First-principles data

Ti5N4S (space group R-3m) was studied in DFT (PBEsol), where its bulk resistivity at room temperature equals 60.6 uOhm cm.
Within r2SCAN, of the electrons alone, at long wavelengths, ordered Sn0.5Si0.5F3 (space group P3) is found to have an index of refraction of 1.579 and a birefringence Δn of 0.006.